fluorine-modified reconstructed m-HfO2(001), with O replaced by 2 F (8.5 per 100 Å²), recoil ejection of HfF from the surface, kick along the outward normal to the group HfF as a whole, which has 1 Hf-O and 5 Hf-F bonds to the surface and whose Hf lies 1.57 Å below the highest atom, 1.06 nm² cell at 0 K, one trajectory after a recoil of 6.349 eV, the departing fragment being the kicked atoms with any ligands that hung on them, less any that have broken away
functional: r2SCAN molecular dynamics
remark: may be off, as the trajectory didn't conserve energy well
inward force on the departing fragment at 23.04 fs: 3.46 eV/Å
inward force on the departing fragment at 47.04 fs: 3.39 eV/Å
inward force on the departing fragment at 77.04 fs: 2.13 eV/Å
inward force on the departing fragment at 116.04 fs: 1.13 eV/Å
inward force on the departing fragment at 167.04 fs: -0.04 eV/Å
inward force on the departing fragment at 229.57 fs: -0.23 eV/Å

OH-terminated a-InGaZnO4, reconstructed, with 6.9 Br/nm² substituted for OH, recoil ejection of ZnBr from the surface, kick along the outward normal to the group ZnBr as a whole with ligands that it shared with its neighbours, which has 2 Zn-O, 1 Zn-Br, 1 Br-In and 1 Br-Zn bonds to the surface and whose Zn lies 1.66 Å below the highest atom, 1.16 nm² cell at 0 K, one trajectory after a recoil of 4.775 eV, the departing fragment being the kicked atoms with any ligands that hung on them, less any that have broken away
functional: r2SCAN molecular dynamics
remark: may be off, as the trajectory didn't conserve energy well; a learned potential made the glass
inward force on the departing fragment at 218.04 fs: 0.95 eV/Å
inward force on the departing fragment at 269.03 fs: 0.32 eV/Å
inward force on the departing fragment at 326.03 fs: -1.68 eV/Å
inward force on the departing fragment at 371.03 fs: 1.52 eV/Å
inward force on the departing fragment at 449.03 fs: -0.79 eV/Å
inward force on the departing fragment at 524.03 fs: -0.83 eV/Å

(110)-oriented aluminum with 13.3 × 10¹⁴ chlorine atoms/cm² added to its bare surface, recoil ejection of AlCl from the surface, kick along the outward normal to the group fragment of 1 Al and 1 Cl as a whole with ligands that it shared with its neighbours, which has 6 Al-Al and 1 Cl-Al bonds to the surface and whose Al lies 5.69 Å below the highest atom, 0.90 nm² cell at 0 K, one trajectory after a recoil of 6.039 eV, the departing fragment being the kicked atoms with any ligands that hung on them, less any that have broken away
functional: r2SCAN molecular dynamics
remark: may be off, as the trajectory didn't conserve energy well
inward force on the departing fragment at 202.88 fs: -0.55 eV/Å
inward force on the departing fragment at 245.74 fs: 0.70 eV/Å
inward force on the departing fragment at 311.96 fs: -1.28 eV/Å
inward force on the departing fragment at 397.67 fs: -0.84 eV/Å
inward force on the departing fragment at 471.69 fs: -0.10 eV/Å
inward force on the departing fragment at 534.02 fs: -0.70 eV/Å

(101)-oriented α-cristobalite SiO2 with surface chlorine at an areal density of 4.9 × 10¹⁴ cm⁻², recoil ejection of Si from the surface, kick along the outward normal to the Si atom, which has 4 Si-O bonds to the surface and lies 3.37 Å below the highest atom, 1.63 nm² cell at 0 K, one trajectory after a recoil of 28.59 eV, the departing fragment being the kicked atoms with any ligands that hung on them, less any that have broken away
functional: r2SCAN molecular dynamics
inward force on the departing fragment at 40.45 fs: 2.03 eV/Å
inward force on the departing fragment at 49.3 fs: 1.46 eV/Å
inward force on the departing fragment at 61.23 fs: 2.31 eV/Å
inward force on the departing fragment at 76.14 fs: 2.45 eV/Å
inward force on the departing fragment at 101 fs: 0.55 eV/Å
inward force on the departing fragment at 132.15 fs: -2.00 eV/Å

Si0.5Ge0.5(100)-(2×1):H surface (initially one H per dimer atom) with HF added at a coverage of 4.9 nm⁻², recoil ejection of SiF3 from the surface, kick along the outward normal to the group SiF3 as a whole, which has 1 Si-Ge bond to the surface and whose Si lies 1.44 Å below the highest atom, 1.22 nm² cell at 0 K, one trajectory after a recoil of 4.797 eV, the departing fragment being the kicked atoms with any ligands that hung on them, less any that have broken away
functional: r2SCAN molecular dynamics
remark: may be off, as the trajectory didn't conserve energy well
inward force on the departing fragment at 16.3 fs: 0.83 eV/Å
inward force on the departing fragment at 31.3 fs: 1.29 eV/Å
inward force on the departing fragment at 49.3 fs: 1.60 eV/Å
inward force on the departing fragment at 68.8 fs: 1.79 eV/Å
inward force on the departing fragment at 92.8 fs: 1.75 eV/Å
inward force on the departing fragment at 124.3 fs: 1.43 eV/Å

α-Al2O3(0001) slab with O exchanged for 2 F at a density of 10.2 per nm², starting from the clean surface, recoil ejection of AlF from the surface, kick along the outward normal to the group AlF as a whole with ligands that it shared with its neighbours, which has 1 Al-O, 3 Al-F and 1 F-Al bonds to the surface and whose Al lies 2.74 Å below the highest atom, 1.37 nm² cell at 0 K, one trajectory after a recoil of 19.17 eV, the departing fragment being the kicked atoms with any ligands that hung on them, less any that have broken away
functional: r2SCAN molecular dynamics
inward force on the departing fragment at 6.04 fs: 5.21 eV/Å
inward force on the departing fragment at 12.22 fs: 6.12 eV/Å
inward force on the departing fragment at 18.79 fs: 6.92 eV/Å
inward force on the departing fragment at 26.94 fs: 6.54 eV/Å
inward force on the departing fragment at 37.43 fs: 7.04 eV/Å
inward force on the departing fragment at 51.76 fs: 1.24 eV/Å

fluorinated anatase TiO2(101), with 5.2 terminal F and 5.2 bridging F per nm², recoil ejection of TiF from the surface, kick along the outward normal to the group TiF as a whole with ligands that it shared with its neighbours, which has 5 Ti-O and 1 F-Ti bonds to the surface and whose Ti lies 2.80 Å below the highest atom, 1.16 nm² cell at 0 K, one trajectory after a recoil of 24.8 eV, the departing fragment being the kicked atoms with any ligands that hung on them, less any that have broken away
functional: r2SCAN molecular dynamics
inward force on the departing fragment at 58.51 fs: 3.54 eV/Å
inward force on the departing fragment at 73.94 fs: 2.02 eV/Å
inward force on the departing fragment at 89.27 fs: 2.59 eV/Å
inward force on the departing fragment at 109.56 fs: -0.14 eV/Å
inward force on the departing fragment at 130.07 fs: -0.29 eV/Å